LDA run on cubic Sn3As4 (P-43m, #215), external pressure of 2 GPa finished: hole mass (harmonic mean over directions) = 0.326 m_e
LDA run on trigonal Sn3Br4I2 (P-3m1, #164), (0001)-plane biaxial strain: -2% finished: hole mass (harmonic mean over directions) = 1.222 m_e
r2SCAN run on monoclinic Y2ScBiS6 (C2/m, #12), cell parameters taken from Y2LuScS6 finished: hole mass (harmonic mean over directions) = 0.815 m_e
rSCAN run on cubic YCoZn4 (F-43m, #216), external pressure of 5 GPa finished: hole mass (harmonic mean over directions) = 0.206 m_e
r2SCAN+rVV10 run on monoclinic C5FeO5 (C2/c, #15), (001)-plane biaxial strain: +1% (remark: doubtful) finished: hole mass (harmonic mean over directions) = 6.172 m_e
r2SCAN run on monoclinic Cd2Hg2Zn4SeS7 (Pm, #6), under +1.5% shear between [010] and [001] finished: hole mass (harmonic mean over directions) = 0.355 m_e, energy relative to the unstrained cell = 0.278 meV/atom, shear stress = 0.255 GPa
HLE17 run on triclinic C4H5BrClN3 (P-1, #2) (remark: doubtful) finished: hole mass (harmonic mean over directions) = 2.380 m_e
HSE06+D3 run on triclinic C6H8O4 (P1, #1), external pressure of 2 GPa (remark: doubtful) finished: hole mass (harmonic mean over directions) = 4.036 m_e
r2SCAN run on tetragonal Sn2TiO4 (P4_2/mbc, #135), uniaxial strain ε = -3% along [110] finished: hole mass (harmonic mean over directions) = 0.850 m_e, energy relative to the unstrained cell = 5.674 meV/atom, uniaxial stress, positive in tension = -3.739 GPa
r2SCAN run on LiAgHgSnS3Te (Cm) (remark: doubtful) finished: hole mass (harmonic mean over directions) = 0.647 m_e
vdW-DF-cx run on monoclinic Lu2AlNbO7 (Cm, #8), (001)-plane biaxial strain: +0.8% (remark: doubtful) finished: hole mass (harmonic mean over directions) = 3.528 m_e
LDA run on monoclinic perfluoropentacene (P2_1/c, #14), (010)-plane biaxial strain: -1% finished: hole mass (harmonic mean over directions) = 3.245 m_e
r2SCAN run on tetragonal lanthanum vanadate (I4_1/amd, #141), under uniaxial strain of +2% in the [100] direction, other dimensions fixed (remark: doubtful) finished: hole mass (harmonic mean over directions) = 1.561 m_e
PBEsol run on monoclinic UCu2P2O10 (C2/m, #12) (remark: doubtful) finished: hole mass (harmonic mean over directions) = 1.967 m_e
rVV10 run on triclinic arsenic sulfoiodide (P-1, #2) finished: hole mass (harmonic mean over directions) = 0.787 m_e, shear modulus (Hill average) = 6.29 GPa, Young's modulus (Hill average) = 16.65 GPa, Poisson's ratio (Hill average) = 0.324
r2SCAN run on monoclinic Cd2HgZnS4 (Pm, #6), (001)-plane biaxial strain: -1.5% finished: hole mass (harmonic mean over directions) = 0.363 m_e, energy relative to the unstrained cell = 3.189 meV/atom, mean in-plane stress, positive in tension = -1.321 GPa
r2SCAN+D3(BJ) run on monoclinic C2H6Se6 (P2_1/c, #14), uniaxial strain ε = -1% along [010] finished: hole mass (harmonic mean over directions) = 1.857 m_e, energy relative to the unstrained cell = 0.023 meV/atom, uniaxial stress, positive in tension = -0.101 GPa
r2SCAN run on orthorhombic Hf2SnGeO8 (Cmmm, #65) finished: hole mass (harmonic mean over directions) = 1.738 m_e, shear modulus (Hill average) = 115.4 GPa, Young's modulus (Hill average) = 296.5 GPa, Poisson's ratio (Hill average) = 0.285, longitudinal speed of sound in a polycrystal = 6.887 km/s
PBEsol run on monoclinic Ge6SnSi3C6 (Pm, #6), biaxially strained by +2% in the (001) plane, cell otherwise fixed (remark: doubtful: the gap is so narrow that the bands may be inverted) finished: hole mass (harmonic mean over directions) = 0.450 m_e
r2SCAN run on monoclinic Ga2AlB2As5 (Cm, #8), (010)-plane biaxial strain: +0.5% finished: hole mass (harmonic mean over directions) = 0.205 m_e, energy relative to the unstrained cell = 0.678 meV/atom, mean in-plane stress, positive in tension = 1.133 GPa
r2SCAN+D3(BJ) run on monoclinic C5H4F2OS2 (C2/c, #15), (100)-plane biaxial strain: +1% (remark: doubtful) finished: hole mass (harmonic mean over directions) = 3.682 m_e
PBEsol run on orthorhombic iron disulphide, uniaxial strain ε = +1.2% along [010] (remark: doubtful) finished: hole mass (harmonic mean over directions) = 0.839 m_e
LDA run on monoclinic sodium tin trichloride (Pm, #6) finished: hole mass (harmonic mean over directions) = 1.425 m_e
PBEsol run on rhombohedral KInBr3 (R3, #146), cell parameters taken from KInCl3 finished: hole mass (harmonic mean over directions) = 0.699 m_e
EV93 run on triclinic Li2YScTe4 (P-1, #2) finished: hole mass (harmonic mean over directions) = 0.331 m_e
GLLB-SC run on trigonal Ba2PbS3 (P-3m1, #164) (remark: doubtful) finished: hole mass (harmonic mean over directions) = 1.066 m_e
TASK run on C8H10N2 (P21/c), at 4 GPa finished: hole mass (harmonic mean over directions) = 1.339 m_e
r2SCAN+rVV10 run on triclinic C4H8N2O2Se (P-1, #2), uniaxial strain ε = +1.5% along [010] (remark: doubtful) finished: hole mass (harmonic mean over directions) = 3.656 m_e
r2SCAN run on P4N6O (Pnnm) (remark: doubtful) finished: hole mass (harmonic mean over directions) = 2.279 m_e
sX-LDA run on tetragonal carbon dioxide (P4_2/mnm, #136), external pressure of 0.5 GPa (remark: doubtful) finished: hole mass (harmonic mean over directions) = 2.784 m_e
r2SCAN run on 15R-SiC (R3m), +2.25% shear strain between [11-20] and [1-100] finished: hole mass (harmonic mean over directions) = 0.661 m_e, energy relative to the unstrained cell = 3.410 meV/atom, shear stress = 4.703 GPa; vs experimental value: unstrained SiC (6H, P63mc): hole mass 1 m_e
HSE06 run on tetragonal cadmium titanium oxide (I4/mcm, #140) (remark: doubtful) finished: hole mass (harmonic mean over directions) = 1.714 m_e